Calculated properties

ωB97X-D3(BJ) predicts that gaseous Y(vinyl)3⁻ (doublet, anion of: trivinylyttrium) has a net Hirshfeld charge on the Y atom of 0.23 e, a least positive Hirshfeld charge on one vinyl ligand of -0.43 e, a most positive Hirshfeld charge on one vinyl ligand of -0.40 e, a Hirshfeld ρs(Y) of 0.88 and a Hirshfeld spin population on each vinyl ligand of 0.03.